First-principles data

ZnMgO2 (No. 26), substitutional Hf impurity at the Mg site, alloy with ordered site occupancies by r2SCAN => QTAIM charge of the Hf atom with the defect in the +2 charge state 2.58 e
fluorinated (-111)-oriented slab of monoclinic HfO2 with 18.3 × 10¹⁴ fluorine atoms per cm², top Hf atom (originally bonded to 6 F; already out on the surface, 6.3 Å from its lattice site) carrying 1 TMEDA (TMEDA = tetramethylethylenediamine), 1.31 nm² cell of a rebuilt version of the surface by r²SCAN+rVV10 (remark: the surface has many rebuilt forms, and lower ones may exist; the surface is metastable, as it has a lower form) => Bader charge of the Hf atom 2.79 e, total Bader charge of the ligands 0.29 e, outward movement of the Hf atom -0.27 Å, shortest surface bond of the Hf atom 2.13 Å, remaining back-bond count of the Hf atom to the surface 3
amorphous HfOF2, top Hf atom (originally bonded to 6 F) carrying 3 I (the surface has 3 F fewer), 1.39 nm² cell by r²SCAN+rVV10 (remark: a state may be metastable; one site of one small amorphous model) => Bader charge of the Hf atom 2.48 e, total Bader charge of the ligands -1.52 e, outward movement of the Hf atom 0.62 Å, shortest surface bond of the Hf atom 2.04 Å, remaining back-bond count of the Hf atom to the surface 3